[r²SCAN+rVV10] amorphous phase of TiSi2O6, one Kr atom (remark: not checked against measurements; a learned potential made the glass): gas permeation barrier, taken as the maximum insertion energy along the easiest path through the glass with respect to the free gas (median of 5 supercells) = 1.97 eV, permeation barrier including zero-point energy, from the gas phase to the top of the easiest path through the glass (median over 5 cells) = 1.99 eV
[r²SCAN+rVV10] amorphous phase of La2Si2O7, one triplet O2 molecule, bottleneck of one cell, d(center–nearest atom) = 1.36 Å in the unperturbed host, guest–host d_min = 2.51 Å for O···O (remark: not checked against measurements; a learned potential made the glass; bonds of the glass change; the search can miss sites where the gas takes an electron or reacts; a lower path may be missing): bottleneck energy of the easiest permeation path through the glass, relative to the permeant in vacuum = 2.24 eV, activation energy for diffusion, from the most stable site to the top of the easiest path through the glass = 2.39 eV, ZPE correction to the activation energy of permeation = 0.04 eV
[PBE0-D3(BJ) on r²SCAN+rVV10 geometries] amorphous phase of MgAl2O4, one H2 molecule (remark: not checked against measurements; a learned potential made the glass; in some cells a lower path may be missing): gas permeation barrier, taken as the maximum insertion energy along the easiest path through the glass with respect to the free gas (median of 5 supercells) = 1.73 eV, median diffusion barrier over 5 cells (highest point on the lowest-barrier path through the glass, relative to the lowest-energy site) = 1.60 eV